Simulation summary

r²SCAN predicts that TlCuNpS3 in Cmcm has a volume of 23.9 Å³/atom. r2SCAN+rVV10 gives Al2Ni2Se5 in P-3m1 a volume of 20.9 Å³/atom. r²SCAN predicts that Ca3Ge5 in Cmcm has a volume of 22.5 Å³/atom. r²SCAN predicts that Al5ZnFe4 in Pmmm has a volume of 12.9 Å³/atom. r²SCAN gives Na2Mn2TiS6 in C2/m a volume of 20.0 Å³/atom. r²SCAN predicts that SrCs2As2O6 in R-3m has a volume of 19.7 Å³/atom. r²SCAN predicts that In2Ru3La12 in I4/mmm has a volume of 31.8 Å³/atom. r²SCAN gives ZnNiMn4N2 in P-6m2 a volume of 11.4 Å³/atom.